Within DFT-r2SCAN, a V_N–2F complex near the Si2N2O/Si(001) interface (at a depth of 0.2 Å in the Si from interface 1) (remark: one site in one model; not checked against measurements) is found to have a passivation energy relative to F2 molecules (negative if exothermic) with the Fermi level at Si midgap of -9.17 eV and a passivation reaction energy (negative if exothermic) from 2 HF, releasing H2 (Fermi level at mid-gap of Si) of -3.54 eV.